Simulation summary

## trigonal Ga₆Nb₁₂B₅C (P-31m, No. 162)
optB86b-vdW results
electronic density of states near the Fermi level (within about 0.4 eV): 0.330 states/eV per atom

## orthorhombic BiCaLi(100) slab (Pnma, No. 62), 3.8 Å thin film
rMS-RPBEl results
calculated lowest direct bandgap: 1.137 eV